Simulation summary

At the r2SCAN level, In3C2 in P321 shows a calculated band gap of 0.00 eV. At the r²SCAN+rVV10 level, Te2S in #4 shows a calculated band gap of 0.39 eV. At the HSE06 level, La2YB3N6 in #2 shows a calculated band gap of 3.26 eV. According to r2SCAN, RbInGeCl6 in #4 has a calculated band gap of 3.59 eV.